We ran r²SCAN on a neutral Pd antisite on the Si site (PdSi) in BaPdSnSi2 (space group I4mm) (calculated in a cell of 25 atoms) and found that its density of states within about 0.4 eV of the Fermi level is 0.359 states/eV per atom.

When Ta2Nb5Rh (space group I4/mmm) is calculated with HSE06, the density of states within about 0.4 eV of the Fermi level is 0.643 states/eV per atom.

When TiNi7 (space group Fm-3m) is calculated with HSE06 (remark: doubtful: the cells may be in different spin or electronic states, so their differences needn't come from the stated change), the density of states within about 0.4 eV of the Fermi level is 0.436 states/eV per atom and the spin polarisation near the Fermi level is -37.18 %.

We ran HSE06 on a Pb atom occupying a Hf lattice site (PbHf) in HfNb5C3N3 (space group P3m1) (1 of 4 replaced) and found that its density of states within about 0.4 eV of the Fermi level is 0.237 states/eV per atom.

When CaLa2Zn (space group P4mm) is calculated with r²SCAN, the density of states within about 0.4 eV of the Fermi level is 1.128 states/eV per atom.

We ran optB86b-vdW on a Mo atom occupying a Nb lattice site (MoNb) in C15 NbCo2 (space group Fd-3m) (1 of 8 replaced) and found that its density of states within about 0.4 eV of the Fermi level is 1.570 states/eV per atom.

When a Bi atom occupying a Nb lattice site (BiNb) in niobium(II) sulfide (NbS) (space group P-3m1) (1 of 18 replaced) is calculated with PBEsol, the density of states within about 0.4 eV of the Fermi level is 0.605 states/eV per atom.

We ran r²SCAN on a neutral Co antisite on the Ir site (CoIr) (next to 8 Ir and 5 Si) in Ir3CoSi2 (space group Pmc21) (calculated in a cell of 24 atoms) and found that its density of states within about 0.4 eV of the Fermi level is 0.504 states/eV per atom, its spin polarisation near the Fermi level is -11.90 %, its net spin moment of the cell is 7.766 μB and its largest spin moment on one atom is 1.640 μB.

When a neutral In vacancy (VIn) (9-fold site) in IrIn5 (space group I4/mcm) (calculated in a cell of 24 atoms) is calculated with PBEsol, the density of states within about 0.4 eV of the Fermi level is 0.387 states/eV per atom.

We ran r²SCAN on a neutral Se vacancy (site 5 of 8) in TaTi2SnSe8 (space group P3m1) (36-atom cell) and found that its density of states within about 0.4 eV of the Fermi level is 0.319 states/eV per atom.

We ran PBEsol on a B atom occupying a C lattice site (BC) (site 5 of 6) in TiMo3Si2C6 (space group P3m1) (1 of 24 replaced) (remark: doubtful: the cell isn't fully relaxed) and found that its density of states within about 0.4 eV of the Fermi level is 0.412 states/eV per atom.

We ran PBEsol on a neutral Al vacancy (3-fold site) in PtAl3 (space group Cmcm) (32-atom cell) and found that its density of states within about 0.4 eV of the Fermi level is 0.325 states/eV per atom.

We ran HSE06 on a neutral La vacancy (VLa) in La2CuGa4Al3 (space group P-4m2) (calculated in a cell of 30 atoms) (remark: doubtful: the average over energy may be far from the value at the Fermi level itself, and can even change the other way) and found that its density of states within about 0.4 eV of the Fermi level is 0.256 states/eV per atom.

When a Sc atom occupying an In lattice site (ScIn) in rock-salt indium(II) selenide (Sc doping level: 6.25%) is calculated with r²SCAN (remark: doubtful: the k-mesh, or the interpolation on it, may be too coarse), the density of states within about 0.4 eV of the Fermi level is 0.404 states/eV per atom.

We ran LDA on La5Sn3Cl (space group P63/mcm) and found that its density of states within about 0.4 eV of the Fermi level is 0.786 states/eV per atom.

When a neutral Se antisite on the Sn site (SeSn) (site 1 of 3) in Sn5TeSe5 (space group P-1) (calculated in a cell of 33 atoms) is calculated with r²SCAN+SOC, the density of states within about 0.4 eV of the Fermi level is 0.375 states/eV per atom.